At the OFR2 level, monoclinic AlInGa6Te6Se2 in #8 shows a harmonic average of the effective mass of holes over crystal directions of 0.214 m0.